## a free-standing (101) film of 8 cation layers cut from polar orthorhombic (Pca21) ZrO2, polar axis c, with 1 H2O taken up on each face and 1 × (H⁺ taken off on the positive face and H⁺ added on the negative face) per 37 Å² cell
r²SCAN+rVV10 results
remark: not checked against measurements; the bare film is only metastable
energy change from the bare film (per cell, taking up H2O, negative if favorable): -5.211 eV